DFT results

Compound; Space group; System; Method; Remark; Result
C6Br6; P21/c; on the lattice of C6I6; optB88-vdW; doubtful; hole conductivity effective mass (directional harmonic mean) 3.225 m_0
Ta₄MoSi₃; I4/mcm, #140; -; r²SCAN; -; formation energy -0.6 eV per atom
C6H7NS3; P21/m; -; r²SCAN+D3(BJ); -; computed direct band gap 1.522 eV
LaPt₃; Pm3̄m, #221; -; r²SCAN; -; "DOS within ~0.2 eV of EF 0.553 states/eV per atom; average Fermi velocity 4.706 10⁵ m/s"